r2SCAN run on (1 0 0)-oriented Ca2CdBi2 surface in Cmc2_1, 9.5 Å film finished: E_vac − E_CBM = 3.46 eV
r2SCAN run on Ba2Pd2SeS3 in Pm (remark: doubtful) finished: hole conductivity effective mass (directional harmonic mean) = 1.288 m₀
r2SCAN run on BiP in P2/m, neutral P vacancy (V_P), 32-atom cell, Bi-rich finished: formation enthalpy = 1.50 eV
PBEsol run on orthorhombic RuB2, Sb on the Ru site (Sb_Ru), 12.5% Sb finished: density of electronic states g(E) within roughly 0.4 eV on either side of the Fermi level = 0.327 states/eV per atom
LDA run on Ti2AlSn in P4/mmm finished: density of electronic states g(E) within roughly 0.4 eV on either side of the Fermi level = 0.798 states/eV per atom
r2SCAN run on (0 1 0)-oriented Cu2CdGeSTe3 surface in Cm, 4.2 Å film finished: E_vac − E_CBM = 4.17 eV
r2SCAN run on CrAl7 in Fm-3m, neutral Al-on-Cr antisite defect (Al_Cr), 32-atom cell finished: avg. 1NN radial relaxation around the defect (+ outward, − inward) = 0.030 Å, max. displacement of host atoms = 0.030 Å
WC run on In3AlN2P2 in Pmm2, neutral In vacancy (V_In) (site 2 of 2), 32-atom cell finished: density of electronic states g(E) within roughly 0.4 eV on either side of the Fermi level = 0.308 states/eV per atom